First-principles data

Compound & Method & Field gradient Vzz (Nb) [×10²¹ V/m²] & Field gradient's asymmetry (Nb) & Quadrupole coupling size (Nb) [MHz] & Highest NQR line (Nb) [MHz] & Field gradient Vzz (Ni) [×10²¹ V/m²] & Field gradient's asymmetry (Ni) \\
\hline
eta-phase (Nb3Ni2Si) & r²SCAN & -9.61 & 0.49 & 74.4 & 12.2 & -0.76 & 0.00 \\